DFT results

## Na2ZrSeO6 (R-3), +2% biaxial strain in the (0001) plane
DFT-LDA results
calculated direct gap Eg,dir: 1.863 eV